DFT results

## protonolysis reaction SiCl4(g) + CH3SH(g) → SiCl3SCH3(g) + HCl(g)
PW6B95-D3(BJ)//ωB97X-D3(BJ) results
ΔH_rxn at 298 K: 23.2 kJ mol⁻¹

## protonolysis reaction SiCl(CH3)3(g) + CH3CH2OH(g) → Si(CH3)3(OCH2CH3)(g) + HCl(g)
ωB97M-V//ωB97X-D3(BJ) results
ΔH_rxn at 298 K: 4.3 kJ mol⁻¹
Gibbs free energy change for the reaction at 100 °C and 1 bar: 10.5 kJ mol⁻¹
Gibbs free energy change for the reaction at 200 °C and 1 bar: 12.9 kJ mol⁻¹
Gibbs free energy change for the reaction at 300 °C and 1 bar: 15.4 kJ mol⁻¹
Gibbs free energy change for the reaction at 400 °C and 1 bar: 17.8 kJ mol⁻¹

## O + Pt(CH3)2(CO)2 → OH + Pt(CH2)(CH3)(CO)2 (abstraction, gas phase)
PBE0-D3(BJ)//ωB97X-D3(BJ) results
remark: the same calculation in ωB97M-V missed its lab check on transition metals' reaction enthalpies
ΔH_rxn at 298 K: -28.4 kJ mol⁻¹

## protonolysis reaction WH3(O)F(g) + H2(g) → WH4(O)(g) + HF(g)
ωB97M-V//ωB97X-D3(BJ) results
remark: this method missed its lab check on transition metals' reaction enthalpies
ΔH_rxn at 298 K: 185.6 kJ mol⁻¹
Gibbs free energy change for the reaction at 100 °C and 1 bar: 175.7 kJ mol⁻¹
Gibbs free energy change for the reaction at 200 °C and 1 bar: 173.2 kJ mol⁻¹
Gibbs free energy change for the reaction at 300 °C and 1 bar: 170.9 kJ mol⁻¹
Gibbs free energy change for the reaction at 400 °C and 1 bar: 168.7 kJ mol⁻¹

## formation of CH3SiH(CH3)SiF2CH3 from SiH(CH3)3 and SiF2 via gas-phase insertion
PBE0-D3(BJ)//ωB97X-D3(BJ) results
ΔH_rxn at 298 K: -151.3 kJ mol⁻¹

## formation of Pt(SiCl2CH3)(CH3)(CO)2 from Pt(CH3)2(CO)2 and SiCl2 via gas-phase insertion
r2SCAN-D4//ωB97X-D3(BJ) results
remark: the same calculation in ωB97M-V missed its lab check on transition metals' reaction enthalpies
ΔH_rxn at 298 K: -253.0 kJ mol⁻¹

## gas-phase protolysis Cu(dmap)2 + H2O2 → Cu(dmap)(OOH) + Hdmap, Hdmap: 1-dimethylamino-2-propanol, dmap: 1-dimethylamino-2-propoxide
PW6B95-D3(BJ)//ωB97X-D3(BJ) results
remark: the same calculation in ωB97M-V missed its lab check on transition metals' reaction enthalpies
ΔH_rxn at 298 K: 61.6 kJ mol⁻¹

## gas-phase oxidative addition of CH4 to Cu(acac) giving CuH(acac)(CH3), acac: acetylacetonate
r2SCAN-D4//ωB97X-D3(BJ) results
remark: the same calculation in ωB97M-V missed its lab check on transition metals' reaction enthalpies; a species has a lower, rearranged form; a species is a high-lying triplet, not what would really form
ΔH_rxn at 298 K: 197.2 kJ mol⁻¹